Calculated properties

Calculations on a (100)-oriented Fe$_4$Ni$_5$Pd$_4$ surface (#87) (4.7 Å film) with PBEsol+DMFT yield a largest long-lived d-shell local moment in the paramagnetic state of 2.902 μ_B and a largest instantaneous d-shell moment m$_{inst}$ of 3.010 μ_B.

With PBEsol+DMFT, we obtain for Ni substituting for Co (next to 6 Co, 2 Ge and 3 Si) in Co7Ge3Si (P3m1) (1 in 21) a largest long-lived d-shell local moment in the paramagnetic state of 0.630 μ_B and a largest instantaneous d-shell moment m$_{inst}$ of 1.535 μ_B.